DFT results

hydroxylated m-HfO<sub>2</sub>(001) surface with 7.6 nm⁻² of bridging OH, reaction O-AlEt2* + H2O → O-AlEt(OH)* + C2H6 (co-reactant's ligand exchange; following O-H* + AlEt3 → O-AlEt2* + C2H6; the grafted Al is bonded to two O of the surface), slab area 1.06 nm² per cell
functional: r²SCAN+rVV10
remark: not checked against measurements
pre-reaction adsorption energy (negative = energetically favorable): -1.05 eV
ΔE<sub>rxn</sub> (separated reactants → separated products): -2.33 eV
reaction energy ΔE<sub>r</sub> before product desorption, referenced to the separated reactants: -2.71 eV
desorption energy E<sub>des</sub> of the gaseous product: 0.38 eV

hexagonal lanthanum(III) oxide (space group P-3m1), nitrogen–vacancy complex (N<sub>O</sub>–V<sub>O</sub>), charge 0, spin 1/2, on the O site with 6 La at a mean 2.73 Å and the O site with 4 La at a mean 2.39 Å, about Cs symmetry, nucleus: La with 1 N at 2.33 Å and 5 O at 2.33 to 2.84 Å, 4.09 Å from the atom with the most spin, mean of 2 alike
functional: DD-PBE0 on HSE06 geometries
remark: the isotropic part lacks core polarization
¹³⁹La isotropic hyperfine coupling constant: 109 MHz
¹³⁹La dipolar hyperfine term A<sub>dip</sub> (A∥ = A<sub>iso</sub> + 2A_dip): 18.6 MHz

ZnO (space group P63mc), wurtzite structure, under a constant hydrostatic pressure of 8 GPa, in shear on (0001) along [1-100], other stresses relaxed, stress and strain counted from the hydrostatic state
functional: HSE06 on r²SCAN geometries
remark: on a coarse k-mesh that may miss the band edges
E<sub>g</sub> at σ<sub>max</sub>(r2SCAN): 2.43 eV

cubic elemental silver (Ag) (space group Fm-3m), calcium diffusing by the vacancy mechanism, substituting for Ag, as a complex with a vacant Ag site
functional: PBEsol on r²SCAN geometries
remark: the same calculation in r2SCAN missed its lab check on differences between solutes
activation energy for diffusion including vacancy formation, thermal equilibrium vacancies: 1.48 eV
extrinsic diffusion activation energy (fixed vacancy concentration): 0.49 eV

ZrF<sub>4</sub>(-111) in the β phase, reaction Zr(Me2amd)3* + F* → Zr vacancy + ZrF(Me2amd)3(g) (Me2amd = N,N'-dimethylacetamidinate) at a top Zr atom (originally bonded to 6 F), 1.80 nm^2 surface supercell
functional: RPBE//r²SCAN+rVV10
remark: not checked against measurements
desorption energy of the volatile etch product: -0.60 eV

m-Hf<sub>0.5</sub>Zr<sub>0.5</sub>O<sub>2</sub> (-111) slab in vacuum (P21/c, 6 cation layers), Hf and Zr in alternate planes, with 2 H2O taken up on each face, doped with 1 Ti for Hf per 44 Å² cell, dopants in the second cation layer at the face with the higher vacuum level before doping
functional: r²SCAN on r²SCAN+rVV10 geometries
remark: not checked against measurements
energy to dissolve rutile TiO<sub>2</sub> in the host and precipitate monoclinic HfO<sub>2</sub>: 0.347 eV per Ti

near-interfacial V_O in an amorphous ZrO<sub>2</sub>/SiO<sub>2</sub> bilayer, both layers amorphous, 1.4 Å from interface 2 in a-SiO<sub>2</sub>, coordinated by 2 Si and 1 Zr, E<sub>F</sub> at the a-ZrO<sub>2</sub> VBM, chemical potential referenced to O<sub>2</sub> molecules
functional: r2SCAN meta-GGA
remark: one site in one model; not checked against measurements
E<sub>form</sub>(q = +2): 0.13 eV
E<sub>form</sub>(q = +1): 3.45 eV
E<sub>form</sub>(q = 0): 5.83 eV

hexagonal tungsten carbide (WC) (space group P-6m2), gallium diffusing by the vacancy mechanism, W sublattice, paired with V_W, rich limits at the elemental references or the onset of spontaneous vacancy formation, other compounds not considered
functional: optB86b-vdW on r²SCAN geometries
remark: the same calculation in r2SCAN missed its lab check; diffusion in real samples may be far faster
activation energy for diffusion including vacancy formation in the tungsten-rich limit: 9.19 eV
activation energy for diffusion including vacancy formation in the carbon-rich limit: 8.70 eV

the gas-phase addition Ta((CH3)3CN)(N(CH3)2)3 + BCl3 → Ta(BCl2NC(CH3)3)(N(CH3)2)3Cl
functional: transition-state theory with Eckart tunneling on PBE0-D3(BJ)//ωB97X-D3(BJ)
remark: not checked against measurements; a lower saddle may exist; overstated, as the saddle lies below the reactants; may be far slower at low pressure
log10 of the high-pressure-limit rate constant (cm³ molecule⁻¹ s⁻¹) at 100 °C: -15.1
log10 of the high-pressure-limit rate constant (cm³ molecule⁻¹ s⁻¹) at 200 °C: -15.2
log10 of the high-pressure-limit rate constant (cm³ molecule⁻¹ s⁻¹) at 300 °C: -15.3
log10 of the high-pressure-limit rate constant (cm³ molecule⁻¹ s⁻¹) at 400 °C: -15.3

β-Si3N4(0001) with 6.0 NH2 and 6.0 NH per nm², band of the Mo-N stretch of N bonded to Mo and Si (mixed with the Si-N stretch of N bonded to Mo and Si; twist of NH2 bonded to two Si; one mode per cell) at the reacting site after the step N-MoF5* + NH3 → N-MoF4(NH2)* + HF (earlier: MoF6 binds at N-H and loses F as HF; one surface proton had also moved), 1.5 nm² cell
functional: rev-vdW-DF2
remark: the product may have lower forms
mean length of the bonds involved in the stretch: 1.781 angstrom

Ta(CH<sub>3</sub>)<sub>3</sub>Cl<sub>2</sub>* → Ta(CH<sub>3</sub>)<sub>3</sub>Cl* + Cl* step on Al-terminated Al<sub>3</sub>Ta(110) at a C<sub>2</sub>H<sub>5</sub> precoverage of 5.0 nm⁻², cell cross-section 1.4 nm^2
functional: optB88-vdW//rev-vdW-DF2
remark: the same calculation in rev-vdW-DF2 missed its lab check on clean surfaces' barriers; the barrier may be too high, as the path starts above the reactants' lowest state; the layer rearranges into a higher form than its reference, and a lower one may exist
E<sub>TS</sub> − E<sub>IS</sub>, with the adsorbed reactant as initial state: 1.18 eV
transition-state energy referenced to the vapor-phase reactant: 0.57 eV

Pd on Cu's site in amorphous Cu50Zr50, mean over sites
functional: PBEsol on r²SCAN geometries
remark: not checked against measurements; a learned potential made the glass; some hops end in hardly any well; sites were chosen for an easy hop of the host's atom
barrier to jump into a neighbouring Cu vacancy: 0.77 eV

dissociation of adsorbed CH<sub>3</sub>CH(CH<sub>3</sub>)OH into adsorbed CH<sub>3</sub>CH(CH<sub>2</sub>)OH and H on CO-precovered Ru(0001) (9.8 CO per nm²), cell cross-section 1.02 nm^2
functional: harmonic transition-state theory on rev-vdW-DF2
remark: this method missed its lab check on clean surfaces' barriers; any barrier to entering the layer is left out; may be too fast, as any rise to the separated fragments isn't counted
log10 of the probability of reaction per impinging gas molecule at 300 °C, provided the layer does not block it: -4.7

Si(100)-(2×1), with one OH and one H on each dimer, and every OH on the same side of the row, Cl atom (in Cl2Si; bonded to Si; one of 2 alike) of reacted SiCl2 (turned into Cl2HOSi (with OH from the slab, on Si)), coverage 0.85 per nm²
functional: HSE06 ΔSCF on r²SCAN+rVV10 geometries
remark: its lab check passed, but had no case like this; the surface is metastable, as it has a lower form; other products may be lower
Cl 2p3/2 core ionization energy (relative to the vacuum level of the surface with no adsorbate, calibrated using one experimental peak): 204.17 eV

bare MgO(100), band of the rock of CH3 bonded to Si (mixed with the antisymmetric Si-C stretch of CH3 bonded to Si; the 2nd highest in wavenumber of 3 such; one mode per cell) at the reacting site after the step SiMe3(NMe2) → SiMe3* + NMe2*, supercell cross-section 1.4 nm²
functional: r²SCAN+rVV10
remark: the product may have lower forms
fraction of the band's vibrational character from the assigned motion: 46 %

surface reaction SiH<sub>4</sub>* → SiH<sub>3</sub>* + H* on NiSi (111), Ni/Si-terminated, carrying 1.9 EtCp per nm² beforehand, cell cross-section 1.54 nm^2
functional: rev-vdW-DF2
remark: not checked against measurements; an adsorbed state may be short-lived
ΔE<sub>r</sub> (each adsorbed species calculated separately): -1.16 eV

gaseous ScCl3(NMe3), name: trichloro(trimethylamine)scandium
functional: ωB97M-V//ωB97X-D3(BJ)
Cl 3p contribution to the hole orbital after ionisation without geometry relaxation: 99 %
r<sub>rms</sub> of the orbital vacated on vertical ionisation: 2.5 angstrom

amorphous oxide of In and Ga in the atomic ratio 1:1, O atom (of a hydroxyl; neighbours Ga at 1.92 Å (which has 4 O), In at 2.17 Å (5 O); H at 0.974 Å; 0.97 Å from the defect) at interstitial H (charge -1; as a hydroxyl; nearest metals Ga at 2.4 Å, In at 2.7 Å, In at 2.8 Å, Ga at 3.0 Å and Ga at 3.1 Å)
functional: r2SCAN meta-GGA
remark: such values missed their lab check; a learned potential made the glass; it may ionize in a larger cell; metals trap two of the electrons, and in HSE06 such forms are almost never as stable as charge +1; the sign means little, as η is near 1
¹⁷O quadrupole coupling constant (C_Q): -6.85 MHz
asymmetry parameter of the nuclear quadrupole interaction: 0.85

ZrO2/SiO2 on Si(001), Si atom (bonded to 3 O at 1.62 to 1.66 Å and 1 Si at 2.51 Å; 1.2 Å from the defect's centre; 2.5 Å into the amorphous SiO2 from the Si/SiO2 interface at the channel's upper face) at an O vacancy (charge 0; 2.2 Å into the amorphous SiO2 from the Si/SiO2 interface at the channel's upper face) in a stack
functional: r²SCAN ΔSCF on HSE06 geometries
remark: atoms' shifts narrowly missed their lab check; one small model of the interface; the frozen core made Si's shifts 12% too large in test molecules; includes this model's interface dipole
silicon 2p core-electron binding energy relative to its average inside the Si with the defect absent: 3.09 eV

SrZrO<sub>3</sub> (perovskite, 8 f.u.) with 1 Zn-for-Zr and 2 Ta-for-Zr substitutions, most favorable arrangement found, cell and ions relaxed, space group P-1, referred to pseudo-cubic axes a ≤ b ≤ c
functional: DFT-LDA
remark: the same calculation in r2SCAN+rVV10 missed its lab check
a-axis soft-mode frequency: 160 cm-1
wavenumber of the soft transverse optical phonon polarised along b: 103 cm-1
soft-mode frequency along the c axis: 89 cm-1
soft-mode fraction of the ionic dielectric constant along a: 0.10
soft-mode fraction of the ionic dielectric tensor component ε<sub>ion</sub>,bb: 0.11
soft-mode fraction of the ionic dielectric constant along c: 0.09

the gas-phase protolysis TaCp(CO)4 + CH3OH → Ta(CH3O)(CO)4 + CpH
functional: transition-state theory with Eckart tunneling on PBE0-D3(BJ)//ωB97X-D3(BJ)
remark: the same calculation in ωB97M-V missed its lab check on rates
log10 of the high-pressure-limit rate constant (cm³ molecule⁻¹ s⁻¹) at 100 °C: -29.8
log10 of the high-pressure-limit rate constant (cm³ molecule⁻¹ s⁻¹) at 200 °C: -26.6
log10 of the high-pressure-limit rate constant (cm³ molecule⁻¹ s⁻¹) at 300 °C: -24.5
log10 of the high-pressure-limit rate constant (cm³ molecule⁻¹ s⁻¹) at 400 °C: -22.9

bare NiAl(110), ordered monolayer of the phosphonic acid C4H11O3P (R-PO(OH)2 → RPO3H* + ½ H2, R = butyl)
functional: BEEF-vdW on rev-vdW-DF2 geometries
remark: not checked against measurements; a small difference, which magnifies errors
energy change per molecule added on taking the packing density from 3.46 to 4.33 per nm² (negative if energy is released): -2.5 eV

α-quartz silicon dioxide, gallium–sodium complex (Ga<sub>Si</sub>–Na<sub>i</sub>), charge +1, spin 1/2, about C1 symmetry, nucleus: Si with 4 O at 1.60 to 1.62 Å, 3.68 Å from the atom with the most spin
functional: PBEsol on HSE06 geometries
remark: HSE06, which gave the structure, may spread the hole too far; the isotropic part lacks core polarization
²⁹Si isotropic hyperfine coupling constant: 6.26 MHz
anisotropic part b of the silicon-29 hyperfine interaction (where A∥ = a + 2b): -0.37 MHz

4H-silicon carbide, aluminum–aluminum complex (Al<sub>Si</sub>–Al<sub>Si</sub>), 4H polytype, charge 0, spin 1, on the quasi-cubic site of Si and the quasi-cubic site of Si, about Cs symmetry, nucleus: Si with 4 C at 1.83 to 1.90 Å, 1.83 Å from the atom with the most spin
functional: HSE06 hybrid DFT
remark: the ground state is unsure; probably depends on the cell's size
spin-up minus spin-down electron count in the atom's Voronoi cell: 0.000 electrons
s-orbital spin population in the atom's PAW sphere: -0.003 electrons
spin-up minus spin-down p occupation in the atom's PAW sphere: -0.007 electrons
d-projected spin magnetization within the atom's PAW sphere: 0.010 electrons